Simulation summary

When Mg3H4O5 (No. 164) ([1-100] axis strained uniaxially by -2%) is calculated with r2SCAN+D3(BJ), the hole effective mass (harmonic mean over directions) is 1.293 m_e, the strain energy per atom is 2.133 meV/atom and the σ (uniaxial, tension positive) is -3.843 GPa.
We ran PET-OMAD-S (machine-learned potential) on InSc5N6 (No. 164) and found that its formation energy from the elements is -1.7 eV/atom.